PBEsol on rescaled r²SCAN geometries predicts that Cl trapped at a vacancy of Si in orthorhombic TiSi<sub>2</sub> (titanium disilicide) (#63) (most favorable of the nonequivalent Si sites, Cl surrounded by 4 Ti and 8 Si atoms) (remark: not checked against measurements; includes the vacancy's move to another kind of site) has an interstitial Cl–vacancy binding energy without zero-point correction (positive = attractive) of 4.47 eV and a vacancy trap binding energy for the chlorine interstitial (attraction positive, r2SCAN ZPVE included) of 4.51 eV. r²SCAN+rVV10 on rescaled r²SCAN geometries gives Cl trapped at a vacancy of Ti in hexagonal AlTi<sub>2</sub>N (#194) (3-fold Ti-coordinated Cl, one Al atom transferred from the Al to the Ti sublattice) (remark: not checked against measurements) an interstitial Cl–vacancy binding energy without zero-point correction (positive = attractive) of 2.65 eV and a vacancy trap binding energy for the chlorine interstitial (attraction positive, r2SCAN ZPVE included) of 2.66 eV. RPBE on rescaled r²SCAN geometries gives Cl trapped at a vacancy of Nb in hexagonal NbN (niobium(III) nitride) (#187) (Cl coordination: 6 N + 8 Nb) (remark: not checked against measurements; the small cell strains the interstitial, raising its energy) an interstitial Cl–vacancy binding energy without zero-point correction (positive = attractive) of 4.54 eV and a vacancy trap binding energy for the chlorine interstitial (attraction positive, r2SCAN ZPVE included) of 4.57 eV.